Calculated properties

| formula | system | method | attractive force drawing Mg back to the surface after 5.77 fs [eV/Å] | attractive force drawing Mg back to the surface after 11.7 fs [eV/Å] | attractive force drawing Mg back to the surface after 16.88 fs [eV/Å] | attractive force drawing Mg back to the surface after 23.71 fs [eV/Å] | attractive force drawing Mg back to the surface after 31.72 fs [eV/Å] | attractive force drawing Mg back to the surface after 39.74 fs [eV/Å] |
|---|---|---|---|---|---|---|---|---|
| bare MgO(100) modified by 2:1 Cl-for-O replacement (2.8/nm²) | recoil ejection of Mg from the surface, one trajectory following a 11.14 eV push of Mg directly away from the surface along its normal, 1 Mg-O and 3 Mg-Cl bonds holding it, 0.40 Å beneath the uppermost atom, 1.41 nm² cell at 0 K | r2SCAN molecular dynamics | 1.14 | 2.10 | 3.35 | 4.21 | 3.88 | 2.10 |